Simulation summary

r2SCAN+rVV10 run on a-SiO2 with OH coverage of 4.1 nm⁻², surface O atom (bonded to Si, and to B of the adsorbate; accepting an H bond from O; 0.7 Å below the adsorbate-free surface's top heavy atom) beside reacted BH3 (split into BH2 (on O) and H (on Si)), θ = 0.69 nm⁻² (remark: one small patch, and a learned potential made the glass; the surface is metastable, as it has a lower form; other products may be lower) finished: O–Si bond length = 1.65 Å, d(O–B_ads) = 1.37 Å, accepted H-bond length (H···acceptor, O donor) = 1.90 Å